Calculated properties

SrVSbO$_6$ (#2), P$\bar{1}$ site ordering, fraction of unlike pairs = 67% / SCAN+rVV10 (remark: doubtful) / hole conductivity effective mass (directional harmonic mean) 2.288 mₑ
MgTiO$_3$ (magnesium metatitanate) (#63) / TPSS / hole conductivity effective mass (directional harmonic mean) 0.762 mₑ
C$_7$H$_7$NO$_2$S$_4$ (#14) / r2SCAN+D3(BJ) (remark: doubtful) / hole conductivity effective mass (directional harmonic mean) 4.587 mₑ
ZrGeO$_4$ (zirconium orthogermanate) (#141) / PBEsol / hole conductivity effective mass (directional harmonic mean) 2.196 mₑ / Hill-averaged shear modulus G$_H$ 84.38 GPa / VRH-averaged elastic modulus E 222.6 GPa / second-order elastic constant C$_{11}$ 354.6 GPa / second-order elastic constant C$_{12}$ 79.59 GPa
C10H24P2O4 (C2/m), at 2 GPa / mBEEF (remark: doubtful) / hole conductivity effective mass (directional harmonic mean) 2.466 mₑ
Ba$_2$MgAs$_2$ (#72) / r2SCAN / hole conductivity effective mass (directional harmonic mean) 0.405 mₑ
KLaZr$_2$O$_6$ (#38) / BLYP / hole conductivity effective mass (directional harmonic mean) 1.443 mₑ
scheelite-type CaMoO4 (I41/a) / HISS (remark: doubtful) / hole conductivity effective mass (directional harmonic mean) 1.983 mₑ
C$_{10}$H$_8$N$_2$ (#14) / BEEF-vdW (remark: doubtful) / hole conductivity effective mass (directional harmonic mean) 7.253 mₑ
Sn2AlTaO6 (R-3), on the lattice of Ge2AlTaO6 / rev-vdW-DF2 / hole conductivity effective mass (directional harmonic mean) 0.402 mₑ
In$_3$GaS$_4$ (#8), +2% biaxial (100) strain at constant perpendicular cell length / r2SCAN+D3(BJ) / hole conductivity effective mass (directional harmonic mean) 0.340 mₑ / ΔE vs. the undeformed cell 6.677 meV atom⁻¹ / mean biaxial stress (tension positive) 2.130 GPa
C14H24Sn2 (C2/m), on the lattice of C14H24Ge2 / r2SCAN+rVV10+SOC (remark: doubtful) / hole conductivity effective mass (directional harmonic mean) 2.389 mₑ
Mg$_2$Hg$_2$BeZn$_3$S$_8$ (#6) / LAK / hole conductivity effective mass (directional harmonic mean) 0.643 mₑ
BaIn$_2$O$_4$ (#11), +1.6% biaxial (100) strain at constant perpendicular cell length / PBEsol (remark: doubtful) / hole conductivity effective mass (directional harmonic mean) 1.748 mₑ
Pb$_3$MgS$_4$ (#123) / HLE16 / hole conductivity effective mass (directional harmonic mean) 0.239 mₑ
HfGe$_2$Si$_3$N$_8$ (#9) / HSE06 (remark: doubtful) / hole conductivity effective mass (directional harmonic mean) 1.847 mₑ